## h-BN (space group P6$_3$/mmc, no. 194), pair made of an Al-on-B substitution and a C-on-B substitution, at the measured lattice, charge 0, spin 1/2, about C1 symmetry, nucleus: B with 3 N at 1.42 to 1.48 Å, 2.49 Å from the atom with the most spin
r²SCAN on HSE06 geometries results
remark: in a test radical the isotropic part was over 25% off the all-electron value
isotropic ¹¹B hyperfine coupling constant: 9.65 MHz
b(¹¹B) (A∥ = a + 2b): 3.61 MHz